Crystal	Symmetry	System	Functional	Remark	Result	measured
NbGaSn2O6	P4/mmm	-	SevenNet-l3i5 (machine-learned potential)	-	lowest ω_opt(Γ) (< 0 if imaginary) -196.8 cm^-1	-
molybdenum disulfide	-	two-dimensional (2D) nanosheet	PET-MAD-S 1.6+D3(BJ) (machine-learned potential)	-	lowest ω_opt(Γ) (< 0 if imaginary) 262.0 cm^-1	-
Sr2ZrPbO6	C2/m	-	SevenNet-0 (machine-learned potential)	-	lowest ω_opt(Γ) (< 0 if imaginary) 47.37 cm^-1	-
B20 CoGe	P213	at 5 GPa	DFT-r2SCAN	-	lowest ω_opt(Γ) (< 0 if imaginary) 151.6 cm^-1	-
WSeTe	-	sheet, +0.8% biaxial strain in its plane	Stillinger-Weber (force field)	-	lowest ω_opt(Γ) (< 0 if imaginary) 130.5 cm^-1	-
LaLuTa2O8	P2	-	MACE-MPA-0 (machine-learned potential)	-	lowest ω_opt(Γ) (< 0 if imaginary) 16.75 cm^-1	-
Ga7P6As	Cm	-	DFT-PBEsol	-	lowest ω_opt(Γ) (< 0 if imaginary) 70.40 cm^-1	-
wurtzite AlN	P63mc	-	rSCAN	-	lowest ω_opt(Γ) (< 0 if imaginary) 250.9 cm^-1	-
Al2GaScO6	P-3m1	-	DFT-PBEsol	-	lowest ω_opt(Γ) (< 0 if imaginary) 114.1 cm^-1	-
SnZrPb2O6	P4/mmm	using the Ba2ZrSnO6 cell parameters	DFT-PBE	-	lowest ω_opt(Γ) (< 0 if imaginary) -106.8 cm^-1	-
Cd2Mg2S3Se	Cmmm	ε_biax = -1% in the (010) plane	PET-OMAD-S (machine-learned potential)	-	lowest ω_opt(Γ) (< 0 if imaginary) 59.88 cm^-1	-
platinum disulfide	P-3m1	-	DFT (LDA)	-	lowest ω_opt(Γ) (< 0 if imaginary) 293.0 cm^-1	-
Y2Sc3N5	I4/mmm	-	DFT-PBEsol	-	lowest ω_opt(Γ) (< 0 if imaginary) -49.43 cm^-1	-
ZrHfPb2O6	Fm-3m	-	SevenNet-l3i5 (machine-learned potential)	-	lowest ω_opt(Γ) (< 0 if imaginary) -166.2 cm^-1	-
ordered HgSe0.25Te0.75	I-42m	-	PET-MAD-S 1.6 (machine-learned potential)	-	lowest ω_opt(Γ) (< 0 if imaginary) 24.66 cm^-1	-
wurtzite silver bromide	-	-	DFT-PBEsol	-	lowest ω_opt(Γ) (< 0 if imaginary) 19.20 cm^-1	-
NbRuO4	I-4m2	-	DFT-PBEsol	-	lowest ω_opt(Γ) (< 0 if imaginary) -135.6 cm^-1	-
Al2InP3	Pmm2	-3.6% (010) biaxial strain, out-of-plane dimension fixed	DFT-PBE	-	lowest ω_opt(Γ) (< 0 if imaginary) 57.94 cm^-1	-
CuAgB2C2	P-3m1	-	PET-OMat-S (machine-learned potential)	doubtful: it relaxed to a cell whose proportions differ from the given one's by over 8%	lowest ω_opt(Γ) (< 0 if imaginary) -125.7 cm^-1	-
LaPd2As2	P4/mmm	-	DFT-r2SCAN	-	lowest ω_opt(Γ) (< 0 if imaginary) 75.07 cm^-1	-
zinc-blende silicon carbide	-	+1% (111) biaxial strain, out-of-plane dimension fixed	PET-OMat-S (machine-learned potential)	-	lowest ω_opt(Γ) (< 0 if imaginary) 755.5 cm^-1	-
TaPb2LaO6	R-3	-	SevenNet-l3i5+D3(BJ) (machine-learned potential)	-	lowest ω_opt(Γ) (< 0 if imaginary) 49.22 cm^-1	-
titanium carbide	P63mc	using the SnC cell parameters	MACE-MPA-0 (machine-learned potential)	-	lowest ω_opt(Γ) (< 0 if imaginary) -97.56 cm^-1	-
Ga4Al2P3As3	P-4m2	-	SevenNet-0 (machine-learned potential)	-	lowest ω_opt(Γ) (< 0 if imaginary) 53.77 cm^-1	-
CuAu-ordered Al0.5Ga0.5As	P-4m2	-	PET-OMat-S (machine-learned potential)	-	lowest ω_opt(Γ) (< 0 if imaginary) 86.49 cm^-1	-
rhombohedral barium titanate	-	-1% [0001] uniaxial strain	DFT-PBE	-	lowest ω_opt(Γ) (< 0 if imaginary) 157.5 cm^-1; average electronic part of the relative permittivity 5.603; long-wavelength refractive index n∞ averaged over polarisation directions 2.367; optical anisotropy Δn (ne − no) -0.143	unstrained BaTiO3 (P4mm): electronic permittivity 5.8 (from n squared), refractive index 2.4 (average), size of the birefringence 0.097 (single crystal, at 450 nm)
S2MoO9	P4/mmm	-	PET-MAD-S 1.6 (machine-learned potential)	-	lowest ω_opt(Γ) (< 0 if imaginary) -593.0 cm^-1	-
CdZn4Te5	R3m	-	SevenNet-l3i5+D3(BJ) (machine-learned potential)	-	lowest ω_opt(Γ) (< 0 if imaginary) 22.66 cm^-1	-
copper scandium oxide	P63/mmc	using the CuGaO2 cell parameters	DFT-PBEsol	-	lowest ω_opt(Γ) (< 0 if imaginary) 13.05 cm^-1; average electronic part of the relative permittivity 6.719; long-wavelength refractive index n∞ averaged over polarisation directions 2.592	-
NiTa3C4	Immm	-	PET-OMat-S (machine-learned potential)	-	lowest ω_opt(Γ) (< 0 if imaginary) 93.39 cm^-1	-
RuHfSn2O6	Fm-3m	-	SevenNet-l3i5 (machine-learned potential)	-	lowest ω_opt(Γ) (< 0 if imaginary) -169.1 cm^-1	-
Pb2InCsF6	R3	-	DFT-PBE	doubtful	lowest ω_opt(Γ) (< 0 if imaginary) 41.28 cm^-1	-